DFT results

Within HSE06 on r2SCAN+rVV10 geometries, the head-to-tail 90° (011) wall in oIII-phase (Pca21) Zr0.75Hf0.25O2 (a twin that exchanges b and c, by the operation (-a,c,b), cations ordered with one Hf in each 12-atom cell) (remark: not checked against measurements) is found to have a wall energy of 517.4 mJ/m² and a barrier for the whole wall to move one step (with oxygen staying in its cation tetrahedron) of 120.9 mJ/m².